Computed values

the reaction Rh(C2H4)2(acac)* → Rh(C2H4)2* + acac* on Rh(211) precovered with 11.2 B per nm², 1.78 nm² cell, acac: acetylacetonate | rev-vdW-DF2 (remark: DFT didn't follow the whole path) | Rh-O distance in the transition state (breaking bond) 2.25 Å | magnitude of the transition state's imaginary frequency (rigid slab) 17 cm-1 | net Bader charge on the adsorbate in the transition state -0.29 e | zero-point correction to the forward barrier -0.05 eV